Calculated properties

When Ru5Pt4 (100) in I4/mmm (8.1 Å film) is calculated with r²SCAN+SOC, the DOS within ~0.2 eV of E_F is 1.142 states/eV per atom.
When Sr7Ca3 in P-1 is calculated with r²SCAN+D3(BJ), the DOS within ~0.2 eV of E_F is 1.145 states/eV per atom.
We ran PBEsol on the (110) surface of YScRhPt in P4mm (11.7 Å film) (remark: doubtful) and found that its DOS within ~0.2 eV of E_F is 0.532 states/eV per atom.
When Rh4Zn3Sb in I4/mmm is calculated with MS0, the DOS within ~0.2 eV of E_F is 0.213 states/eV per atom.